Computed values

We ran r²SCAN+rVV10 on Pt(MeCp)Me3 adsorbed on bare Si(100), with buckled dimers (p(2×2)) (coverage 0.85 per nm², reacted: split into PtC8H13 (on Si) and CH3 (on Si), 4 Pt-C bonds opened) (remark: this method missed its lab check; other products may be lower) and found that its energy change on reactive adsorption of the gas-phase molecule (negative if exothermic) is -4.26 eV.